| Compound | Space group | Method | Remark | Highest optical phonon frequency at Γ [cm^-1] |
|---|---|---|---|---|
| CsAlSe₂ | C2/c | PBEsol | without LO-TO splitting | 434 |
| Sc₄CoAg₂Ga | R-3m | PBEsol | without LO-TO splitting | 240 |
| HfSiC₂ | P3m1 | PET-OMat-S (machine-learned potential) | without LO-TO splitting | 833 |
| SrHfGe₂O₆ | F-43m | PBEsol | without LO-TO splitting | 862 |
| IrAg | Pm-3m | PET-OMat-S (machine-learned potential) | without LO-TO splitting | 187 |
| Ni₃Mo₂Al | P4/mmm | HSE06 | without LO-TO splitting | 341 |
| C₁₀H₈N₂S | P-1 | r2SCAN+D3(BJ) | without LO-TO splitting | 3217 |
| V₅Re₆Si | Cmmm | MACE-MPA-0 (machine-learned potential) | without LO-TO splitting | 332 |